Simulation summary

compound	symmetry	system	method	result
Ca₂Cu₄Zn₃Al	P-4m2, tetragonal	neutral Cu-on-Zn antisite defect (CuZn) (4-fold site), periodic cell with 30 atoms	r²SCAN+rVV10	near-Fermi-level density of states (DOS, window half-width ≈ 0.4 eV) 0.421 states/eV per atom
RuCuZn₂	P4/mmm, tetragonal	neutral Cu vacancy (VCu), periodic cell with 32 atoms	rMS-RPBEl	near-Fermi-level density of states (DOS, window half-width ≈ 0.4 eV) 0.407 states/eV per atom
Ti₂CoIrGe₂	Pmc2₁, orthorhombic	-	LDA	near-Fermi-level density of states (DOS, window half-width ≈ 0.4 eV) 0.752 states/eV per atom
La3Ru2Zn9	C2/m	-	optB88-vdW	near-Fermi-level density of states (DOS, window half-width ≈ 0.4 eV) 0.651 states/eV per atom
Ta₃W₂Mo₃P₈	Pm, monoclinic	-	r²SCAN+SOC	near-Fermi-level density of states (DOS, window half-width ≈ 0.4 eV) 0.384 states/eV per atom
LaAu₃Al₃	Pmmn, orthorhombic	-	PBEsol	near-Fermi-level density of states (DOS, window half-width ≈ 0.4 eV) 0.413 states/eV per atom; arithmetic mean of the Voigt and Reuss shear moduli 36.13 GPa; polycrystalline Young's modulus (Hill) 97.68 GPa; Poisson's ratio (Voigt–Reuss–Hill average) 0.352; polycrystalline longitudinal sound velocity 3.958 km s⁻¹; shear sound speed (polycrystalline) 1.892 km s⁻¹
MgRh₄Zn₂In	P4/mmm, tetragonal	-	LDA	near-Fermi-level density of states (DOS, window half-width ≈ 0.4 eV) 0.583 states/eV per atom
Mg₇Zn₂Al₂	C2/m, monoclinic	-	PBEsol	near-Fermi-level density of states (DOS, window half-width ≈ 0.4 eV) 0.383 states/eV per atom; arithmetic mean of the Voigt and Reuss shear moduli 20.33 GPa; polycrystalline Young's modulus (Hill) 53.53 GPa; Poisson's ratio (Voigt–Reuss–Hill average) 0.317; polycrystalline longitudinal sound velocity 5.264 km s⁻¹; shear sound speed (polycrystalline) 2.726 km s⁻¹